Relaxed structures from a DFT study of HCO adsorbed on Ru(0001) precovered with 4.9 C2H5 per nm²

They can include metastable forms and reference structures, such as a clean host or a free molecule. Learned potentials proposed many of the starting structures, and made any amorphous part.

A slab (C11H26ORu64), relaxed in rev-vdW-DF2 with the first 32 atoms held:
102
Lattice="10.8425 0 0 -5.4212 9.3898 0 0 0 22.5" pbc="T T F"
Ru 0 1.565 6
Ru 2.711 1.565 6
Ru 5.421 1.565 6
Ru 8.132 1.565 6
Ru -1.355 3.912 6
Ru 1.355 3.912 6
Ru 4.066 3.912 6
Ru 6.777 3.912 6
Ru -2.711 6.26 6
Ru 0 6.26 6
Ru 2.711 6.26 6
Ru 5.421 6.26 6
Ru -4.066 8.607 6
Ru -1.355 8.607 6
Ru 1.355 8.607 6
Ru 4.066 8.607 6
Ru 1.355 0.783 8.138
Ru 4.066 0.783 8.138
Ru 6.777 0.783 8.138
Ru 9.487 0.783 8.138
Ru 0 3.13 8.138
Ru 2.711 3.13 8.138
Ru 5.421 3.13 8.138
Ru 8.132 3.13 8.138
Ru -1.355 5.477 8.138
Ru 1.355 5.477 8.138
Ru 4.066 5.477 8.138
Ru 6.777 5.477 8.138
Ru -2.711 7.825 8.138
Ru 0 7.825 8.138
Ru 2.711 7.825 8.138
Ru 5.421 7.825 8.138
Ru 8.15 1.563 10.249
Ru 4.075 3.929 10.25
Ru -0.01 1.573 10.281
Ru 2.708 1.554 10.275
Ru 5.43 1.571 10.277
Ru -1.351 3.883 10.264
Ru 1.343 3.904 10.273
Ru 6.788 3.887 10.266
Ru -2.7 6.287 10.266
Ru -0.004 6.261 10.271
Ru 2.719 6.263 10.258
Ru 5.412 6.269 10.263
Ru -4.043 8.598 10.262
Ru -1.35 8.602 10.252
Ru 1.372 8.595 10.252
Ru 4.064 8.588 10.284
Ru 1.343 0.8 12.315
Ru 4.082 0.788 12.327
Ru 6.803 0.772 12.321
Ru 9.493 0.809 12.316
Ru 2.727 3.153 12.298
Ru 5.401 3.153 12.328
Ru 6.785 5.446 12.289
Ru -1.362 5.457 12.301
Ru 1.353 5.508 12.328
Ru -0.038 7.796 12.349
Ru 5.445 7.821 12.332
Ru 0.041 3.175 12.407
Ru 8.136 3.191 12.365
Ru 4.07 5.436 12.36
Ru 2.663 7.891 12.394
Ru -2.774 7.839 12.526
C -1.248 8.256 13.986
C 4.14 4.137 14.114
C 7.964 4.444 14.123
H 6.854 0.457 14.237
H 4.985 3.347 14.218
H 7.093 5.207 14.17
H 5.678 7.677 14.213
C 2.178 8.959 14.239
O 4.291 0.155 14.288
H 3.228 3.485 14.3
H -1.989 5.111 14.334
C -4.04 7.989 14.296
H 1.044 0.79 14.397
H 1.505 5.419 14.419
H 9.462 0.74 14.548
C 0.46 3.443 14.52
H 1.303 2.786 14.787
H 1.572 8.215 14.786
H -1.263 7.599 14.886
H -0.425 3.022 15.024
C 0.746 4.848 15.036
H -3.691 7.179 14.961
C -4.022 9.322 15.033
C 8.788 0.021 15.08
H -0.147 5.485 15.093
H 6.825 2.987 15.298
H 2.405 0.196 15.382
C 7.735 3.597 15.389
C 4.3 5.002 15.379
H 5.269 5.521 15.376
H 3.518 5.772 15.433
H 3.989 8.553 15.368
H 8.572 2.909 15.558
H -4.721 9.337 15.888
H 8.468 0.546 16
H 1.213 4.836 16.04
H 7.637 4.235 16.287
H 4.245 4.387 16.296

A slab (C11H26ORu64), relaxed in rev-vdW-DF2 with the first 32 atoms held:
102
Lattice="10.8425 0 0 -5.4212 9.3898 0 0 0 22.5" pbc="T T F"
Ru 0 1.565 6
Ru 2.711 1.565 6
Ru 5.421 1.565 6
Ru 8.132 1.565 6
Ru -1.355 3.912 6
Ru 1.355 3.912 6
Ru 4.066 3.912 6
Ru 6.777 3.912 6
Ru -2.711 6.26 6
Ru 0 6.26 6
Ru 2.711 6.26 6
Ru 5.421 6.26 6
Ru -4.066 8.607 6
Ru -1.355 8.607 6
Ru 1.355 8.607 6
Ru 4.066 8.607 6
Ru 1.355 0.783 8.138
Ru 4.066 0.783 8.138
Ru 6.777 0.783 8.138
Ru 9.487 0.783 8.138
Ru 0 3.13 8.138
Ru 2.711 3.13 8.138
Ru 5.421 3.13 8.138
Ru 8.132 3.13 8.138
Ru -1.355 5.477 8.138
Ru 1.355 5.477 8.138
Ru 4.066 5.477 8.138
Ru 6.777 5.477 8.138
Ru -2.711 7.825 8.138
Ru 0 7.825 8.138
Ru 2.711 7.825 8.138
Ru 5.421 7.825 8.138
Ru 0.022 6.247 10.248
Ru 2.698 6.246 10.239
Ru 5.446 6.241 10.25
Ru 4.064 8.612 10.239
Ru 0.002 1.557 10.29
Ru 2.708 1.562 10.265
Ru 5.431 1.587 10.273
Ru 8.14 1.554 10.274
Ru -1.355 3.916 10.264
Ru 1.349 3.922 10.277
Ru 4.076 3.904 10.269
Ru 6.772 3.933 10.265
Ru -2.722 6.253 10.262
Ru -4.05 8.599 10.284
Ru -1.365 8.609 10.278
Ru 1.376 8.6 10.264
Ru 1.374 0.758 12.345
Ru 4.094 0.838 12.309
Ru 6.772 0.763 12.333
Ru -0.023 3.128 12.325
Ru 8.113 3.142 12.319
Ru 2.689 3.16 12.307
Ru -1.369 5.5 12.325
Ru 4.048 5.482 12.315
Ru -0.008 7.806 12.3
Ru 5.395 7.819 12.306
Ru 9.502 0.88 12.391
Ru 5.358 3.106 12.37
Ru 1.289 5.517 12.38
Ru 6.687 5.516 12.395
Ru -2.758 7.889 12.394
Ru 2.683 7.878 12.39
C -1.299 2.257 14.083
H -0.451 3.071 14.141
C 5.435 6.085 14.085
C 0.087 6.154 14.068
H 4.396 1.146 14.219
C 4.622 2.273 14.23
H 8.598 2.915 14.23
H 4.349 5.671 14.197
H -1.01 5.767 14.197
H -0.067 7.286 14.215
C 2.406 8.633 14.192
H 1.905 0.48 14.302
H 5.235 7.197 14.259
C -3.243 8.752 14.338
O 7.006 0.199 14.412
H 2.554 3.135 14.43
H -4.174 8.29 14.692
H 5.557 2.242 14.817
C 3.496 2.942 15.015
H 2.915 8.232 15.104
H -1.214 8.981 15.23
H 6.248 4.489 15.335
H -0.259 0.877 15.424
H 3.805 3.919 15.41
H 0.8 4.601 15.43
C 6.15 5.584 15.354
C 0.772 5.699 15.371
H 7.163 6.004 15.415
H 1.81 6.061 15.41
C 9.732 1.572 15.451
C -2.214 8.591 15.467
H 8.829 1.017 15.73
H -2.09 7.521 15.697
H 3.159 2.315 15.862
H -0.919 2.319 16.242
H 5.603 5.872 16.271
H 0.239 6.081 16.261
H -2.558 9.085 16.395

A slab (C11H26ORu64), relaxed in rev-vdW-DF2 with the first 32 atoms held:
102
Lattice="10.8425 0 0 -5.4212 9.3898 0 0 0 22.5" pbc="T T F"
Ru 0 1.565 6
Ru 2.711 1.565 6
Ru 5.421 1.565 6
Ru 8.132 1.565 6
Ru -1.355 3.912 6
Ru 1.355 3.912 6
Ru 4.066 3.912 6
Ru 6.777 3.912 6
Ru -2.711 6.26 6
Ru 0 6.26 6
Ru 2.711 6.26 6
Ru 5.421 6.26 6
Ru -4.066 8.607 6
Ru -1.355 8.607 6
Ru 1.355 8.607 6
Ru 4.066 8.607 6
Ru 1.355 0.783 8.138
Ru 4.066 0.783 8.138
Ru 6.777 0.783 8.138
Ru 9.487 0.783 8.138
Ru 0 3.13 8.138
Ru 2.711 3.13 8.138
Ru 5.421 3.13 8.138
Ru 8.132 3.13 8.138
Ru -1.355 5.477 8.138
Ru 1.355 5.477 8.138
Ru 4.066 5.477 8.138
Ru 6.777 5.477 8.138
Ru -2.711 7.825 8.138
Ru 0 7.825 8.138
Ru 2.711 7.825 8.138
Ru 5.421 7.825 8.138
Ru 4.087 3.903 10.233
Ru 2.708 1.548 10.261
Ru -0.018 1.561 10.274
Ru 5.428 1.563 10.272
Ru 8.147 1.559 10.268
Ru -1.357 3.896 10.265
Ru 1.356 3.922 10.266
Ru 6.782 3.912 10.275
Ru 5.426 6.249 10.263
Ru -2.708 6.274 10.288
Ru 0.003 6.269 10.287
Ru 2.712 6.266 10.253
Ru -4.048 8.597 10.261
Ru -1.349 8.587 10.264
Ru 1.372 8.581 10.262
Ru 4.059 8.608 10.258
Ru 1.349 0.812 12.296
Ru 4.049 0.78 12.317
Ru 6.785 0.802 12.307
Ru 0.029 3.148 12.319
Ru 2.741 3.11 12.295
Ru 8.094 3.127 12.32
Ru 4.063 5.45 12.321
Ru -1.388 5.457 12.316
Ru 6.773 5.457 12.32
Ru 5.427 7.826 12.309
Ru 9.48 0.809 12.387
Ru 5.396 3.15 12.371
Ru 1.294 5.414 12.37
Ru 2.646 7.823 12.36
Ru -2.822 7.802 12.532
Ru 0.001 7.804 12.481
C -1.46 8.342 14.002
C 4.21 3.769 14.07
H 3.15 3.321 14.192
H 0.322 3.381 14.236
C 0.601 4.5 14.247
H 4.024 4.901 14.228
H 5.528 7.965 14.162
O 4.066 0.235 14.305
C -4.155 7.824 14.281
H 0.651 7.787 14.316
C 1.742 8.137 14.252
C 9.597 1.085 14.532
H -1.419 5.387 14.531
H 1.666 9.218 14.511
H 8.59 3.058 14.575
H 6.639 5.66 14.69
H -0.206 1.357 14.791
H 1.543 4.437 14.817
H -3.919 8.761 14.82
H -1.441 7.697 14.905
H 9.424 0.09 14.963
H 7.586 1.709 15.144
C 8.619 2.089 15.134
C -0.467 5.192 15.087
C 6.803 6.624 15.22
H 2.362 6.31 15.288
H 4.958 2.195 15.37
C 4.918 3.292 15.354
H 5.944 3.679 15.409
C 2.417 7.398 15.421
H -0.11 6.161 15.46
H 3.482 7.662 15.492
H -3.041 6.57 15.679
H -0.768 4.58 15.957
H 6.058 6.664 16.038
H 8.881 2.362 16.176
H 4.373 3.63 16.255
H 1.944 7.657 16.386

A slab (C11H26ORu64), relaxed in rev-vdW-DF2 with the first 32 atoms held:
102
Lattice="10.8425 0 0 -5.4212 9.3898 0 0 0 22.5" pbc="T T F"
Ru 0 1.565 6
Ru 2.711 1.565 6
Ru 5.421 1.565 6
Ru 8.132 1.565 6
Ru -1.355 3.912 6
Ru 1.355 3.912 6
Ru 4.066 3.912 6
Ru 6.777 3.912 6
Ru -2.711 6.26 6
Ru 0 6.26 6
Ru 2.711 6.26 6
Ru 5.421 6.26 6
Ru -4.066 8.607 6
Ru -1.355 8.607 6
Ru 1.355 8.607 6
Ru 4.066 8.607 6
Ru 1.355 0.783 8.138
Ru 4.066 0.783 8.138
Ru 6.777 0.783 8.138
Ru 9.487 0.783 8.138
Ru 0 3.13 8.138
Ru 2.711 3.13 8.138
Ru 5.421 3.13 8.138
Ru 8.132 3.13 8.138
Ru -1.355 5.477 8.138
Ru 1.355 5.477 8.138
Ru 4.066 5.477 8.138
Ru 6.777 5.477 8.138
Ru -2.711 7.825 8.138
Ru 0 7.825 8.138
Ru 2.711 7.825 8.138
Ru 5.421 7.825 8.138
Ru -4.05 8.622 10.239
Ru 0.004 1.566 10.274
Ru 2.719 1.558 10.277
Ru 5.43 1.568 10.259
Ru 8.131 1.579 10.267
Ru -1.365 3.895 10.275
Ru 1.364 3.923 10.253
Ru 4.081 3.894 10.267
Ru 6.781 3.897 10.264
Ru -2.699 6.276 10.296
Ru 0.015 6.255 10.259
Ru 2.699 6.264 10.253
Ru 5.429 6.271 10.259
Ru -1.355 8.602 10.281
Ru 1.368 8.587 10.257
Ru 4.064 8.591 10.268
Ru 9.461 0.743 12.315
Ru 4.092 0.816 12.345
Ru 6.772 0.808 12.311
Ru 0.027 3.146 12.308
Ru 2.697 3.134 12.331
Ru -1.347 5.465 12.314
Ru 4.077 5.475 12.3
Ru 6.782 5.459 12.31
Ru 5.45 7.844 12.308
Ru 1.343 0.741 12.351
Ru 5.413 3.22 12.37
Ru 8.174 3.165 12.391
Ru 1.369 5.45 12.373
Ru 0.022 7.799 12.367
Ru 2.694 7.89 12.38
Ru -2.696 7.841 12.46
C -1.077 8.28 14.02
C 1.465 4.148 14.119
C 5.274 4.5 14.114
C -4.206 8.811 14.078
H 9.309 0.414 14.243
H 2.307 3.357 14.225
H 4.436 5.308 14.181
H 5.709 8.121 14.203
C 3.07 8.99 14.225
O 4.231 0.164 14.325
H 0.548 3.505 14.311
H 6.191 5.138 14.321
H -3.364 8.037 14.261
H 6.629 0.861 14.4
H -1.142 5.273 14.431
C 8.575 3.352 14.512
H -1.468 2.635 14.765
H 3.566 8.195 14.81
H -1.145 7.603 14.901
C 7.295 0.162 14.982
H 7.663 2.98 14.999
C -1.908 4.729 15.055
H -2.776 5.399 15.137
H 4.098 3.076 15.291
H 2.59 5.572 15.339
H 1.212 8.744 15.319
C 1.228 0.267 15.365
H 2.174 0.822 15.428
H 0.397 0.988 15.37
C 5.037 3.642 15.371
C 1.634 5.031 15.371
H 0.839 5.787 15.431
H 5.836 2.901 15.506
H 7.606 0.767 15.854
H -1.43 4.676 16.053
H 4.994 4.265 16.282
H 1.607 4.426 16.297
H -4.282 9.024 16.267

A slab (C11H26ORu64), relaxed in rev-vdW-DF2 with the first 32 atoms held:
102
Lattice="10.8425 0 0 -5.4212 9.3898 0 0 0 22.5" pbc="T T F"
Ru 0 1.565 6
Ru 2.711 1.565 6
Ru 5.421 1.565 6
Ru 8.132 1.565 6
Ru -1.355 3.912 6
Ru 1.355 3.912 6
Ru 4.066 3.912 6
Ru 6.777 3.912 6
Ru -2.711 6.26 6
Ru 0 6.26 6
Ru 2.711 6.26 6
Ru 5.421 6.26 6
Ru -4.066 8.607 6
Ru -1.355 8.607 6
Ru 1.355 8.607 6
Ru 4.066 8.607 6
Ru 1.355 0.783 8.138
Ru 4.066 0.783 8.138
Ru 6.777 0.783 8.138
Ru 9.487 0.783 8.138
Ru 0 3.13 8.138
Ru 2.711 3.13 8.138
Ru 5.421 3.13 8.138
Ru 8.132 3.13 8.138
Ru -1.355 5.477 8.138
Ru 1.355 5.477 8.138
Ru 4.066 5.477 8.138
Ru 6.777 5.477 8.138
Ru -2.711 7.825 8.138
Ru 0 7.825 8.138
Ru 2.711 7.825 8.138
Ru 5.421 7.825 8.138
Ru 6.775 3.906 10.248
Ru 0.028 1.558 10.252
Ru 2.716 1.559 10.278
Ru 5.427 1.56 10.254
Ru 8.113 1.578 10.269
Ru -1.37 3.917 10.273
Ru 1.363 3.92 10.266
Ru 4.076 3.897 10.272
Ru -2.715 6.245 10.265
Ru 0.028 6.263 10.264
Ru 2.706 6.259 10.264
Ru 5.43 6.27 10.285
Ru -4.068 8.615 10.268
Ru -1.338 8.616 10.262
Ru 1.374 8.598 10.251
Ru 4.074 8.591 10.269
Ru 4.083 0.821 12.315
Ru 9.495 0.795 12.284
Ru -0.016 3.129 12.294
Ru 2.712 3.11 12.331
Ru 6.783 5.429 12.337
Ru -1.34 5.489 12.325
Ru 4.074 5.47 12.321
Ru -2.686 7.831 12.291
Ru 5.426 7.83 12.341
Ru 1.365 0.734 12.383
Ru 6.748 0.782 12.356
Ru 8.205 3.101 12.382
Ru 5.421 3.191 12.36
Ru 1.39 5.445 12.4
Ru -0.071 7.792 12.368
Ru 2.678 7.867 12.421
C -1.436 2.494 14.073
H -0.336 2.888 14.117
C 5.444 4.513 14.095
C -1.298 7.214 14.088
H -2.426 7.498 14.145
H 9.571 1.364 14.196
C 2.253 8.573 14.221
H 4.578 5.239 14.287
H 6.358 5.206 14.255
H -1.37 6.082 14.279
O 7.085 0.294 14.428
H 2.682 3.249 14.426
H 5.863 7.721 14.38
C 1.349 0.382 14.523
C 1.615 5.23 14.54
H 2.401 0.239 14.822
H 0.626 5.495 14.942
H 2.316 6.015 14.854
H 1.029 1.33 14.978
C 2.046 3.889 15.11
C -4.943 8.634 15.05
H 6.3 2.843 15.208
H 2.525 8.012 15.153
H 4.858 8.941 15.221
H 4.551 2.95 15.338
C 5.468 3.548 15.296
H -0.69 8.918 15.312
H 1.189 3.256 15.375
C -0.756 7.823 15.394
C 8.894 2.924 15.458
H -2.263 3.978 15.464
H 0.25 7.45 15.621
H 8.043 2.297 15.749
H 2.671 3.999 16.014
H -4.559 8.21 15.999
H -1.165 2.796 16.228
H -1.41 7.573 16.249
H 5.569 4.098 16.25

A slab (C10H25Ru64), relaxed in rev-vdW-DF2 with the first 32 atoms held:
99
Lattice="10.8425 0 0 -5.4212 9.3898 0 0 0 22.5" pbc="T T F"
Ru 0 1.565 6
Ru 2.711 1.565 6
Ru 5.421 1.565 6
Ru 8.132 1.565 6
Ru -1.355 3.912 6
Ru 1.355 3.912 6
Ru 4.066 3.912 6
Ru 6.777 3.912 6
Ru -2.711 6.26 6
Ru 0 6.26 6
Ru 2.711 6.26 6
Ru 5.421 6.26 6
Ru -4.066 8.607 6
Ru -1.355 8.607 6
Ru 1.355 8.607 6
Ru 4.066 8.607 6
Ru 1.355 0.783 8.138
Ru 4.066 0.783 8.138
Ru 6.777 0.783 8.138
Ru 9.487 0.783 8.138
Ru 0 3.13 8.138
Ru 2.711 3.13 8.138
Ru 5.421 3.13 8.138
Ru 8.132 3.13 8.138
Ru -1.355 5.477 8.138
Ru 1.355 5.477 8.138
Ru 4.066 5.477 8.138
Ru 6.777 5.477 8.138
Ru -2.711 7.825 8.138
Ru 0 7.825 8.138
Ru 2.711 7.825 8.138
Ru 5.421 7.825 8.138
Ru 0.02 6.249 10.247
Ru 5.451 6.242 10.25
Ru 4.064 8.607 10.247
Ru 0.004 1.558 10.284
Ru 2.709 1.562 10.265
Ru 5.433 1.583 10.259
Ru 8.141 1.554 10.272
Ru -1.348 3.917 10.271
Ru 1.351 3.918 10.283
Ru 4.076 3.903 10.268
Ru 6.774 3.933 10.259
Ru -2.714 6.253 10.264
Ru 2.695 6.254 10.261
Ru -4.053 8.596 10.285
Ru -1.36 8.602 10.284
Ru 1.369 8.608 10.268
Ru 6.794 0.745 12.303
Ru 1.373 0.763 12.349
Ru 4.117 0.825 12.312
Ru -0.016 3.115 12.343
Ru 8.117 3.12 12.321
Ru 2.687 3.157 12.311
Ru -1.359 5.503 12.336
Ru 4.052 5.472 12.319
Ru 0.029 7.827 12.339
Ru 5.387 7.811 12.312
Ru 2.702 7.874 12.309
Ru 9.459 0.859 12.378
Ru 5.369 3.092 12.37
Ru 1.307 5.513 12.386
Ru 6.697 5.51 12.391
Ru -2.755 7.887 12.393
C 9.438 2.222 14.083
C 5.466 6.06 14.091
C 0.103 6.196 14.054
H 4.42 1.127 14.219
C 4.683 2.246 14.244
H -0.496 2.925 14.242
H 8.555 2.96 14.23
H 4.387 5.631 14.202
H -0.988 5.791 14.199
H -0.063 7.337 14.205
H 1.899 0.483 14.295
H 5.251 7.167 14.267
C -3.247 8.753 14.333
H 2.633 3.106 14.482
H -4.181 8.291 14.68
H 5.625 2.19 14.823
C 3.581 2.925 15.057
H 6.298 4.47 15.336
H -1.234 8.992 15.253
H 8.514 0.715 15.366
H 10.289 0.68 15.38
C 9.414 1.346 15.351
H 3.898 3.907 15.432
H 0.918 4.69 15.415
C 6.187 5.563 15.358
C 0.81 5.783 15.36
H 7.195 5.995 15.419
H 1.816 6.224 15.403
C -2.234 8.597 15.478
H -2.106 7.528 15.708
H 3.267 2.308 15.92
H 0.245 6.121 16.248
H 9.423 1.967 16.265
H 5.637 5.843 16.276
H -2.594 9.088 16.401
